{"compound": "low-density non-crystalline InGaZnO₄ (mass density 5.24 g/cm³)", "system": "In atom (bonded to 5 O; 2.68 Å from the defect) at interstitial H (charge -1; as a hydroxyl; nearest metals Zn at 2.5 Å, Ga at 2.5 Å, In at 2.6 Å, In at 2.7 Å and Zn at 3.0 Å)", "method": "LAK on r2SCAN geometries", "remark": "such values missed their lab check, which had only other elements; a learned potential made the glass; metals trap two of the electrons, and in HSE06 such forms are almost never as stable as charge +1; includes a lasting rearrangement of the glass", "C_Q(¹¹⁵In) [MHz]": -284}